According to r2SCAN, monoclinic K3Rh5Te10 (Cm) (metal: K) has a reduction potential vs. K of 1.59 V, a gravimetric potassium storage capacity in the initial reduction step of 28 mAh/g, an oxidative stability limit versus potassium of 1.59 V and a first-step K extraction capacity of 42 mAh/g.